First-principles data

Compound	System	Theory	Remark	Energy of the final state relative to the neutral dangling bond alone, H2 in the gas and an electron at the conduction edge of Si0.75Ge0.25 [eV]
SiO$_{2}$ on strained Si$_{0.75}$Ge$_{0.25}$(001), lattice-matched in-plane to Si	Si dangling bond (backed by two Si and one Ge, a centre of the Pb family) near the interface, 0.9 Å into the Si0.75Ge0.25 from interface 1, total charge -1, reaction: Si-H + H in a bond of the channel → bare Si + H2	HSE06	one path at one site in one model; the bonds that change differ from those named; the products have a lower arrangement; this method missed its lab check	-0.07